{"compound": "CoPd5Se", "space_group": "P4/mmm", "method": "DFT-r2SCAN", "log moment slope with log volume": 0.17, "hydrostatic bulk modulus [GPa]": 151}
{"compound": "Ga₂NiTi₆", "space_group": "P-62m", "method": "DFT-r2SCAN", "log moment slope with log volume": 2.92, "hydrostatic bulk modulus [GPa]": 127}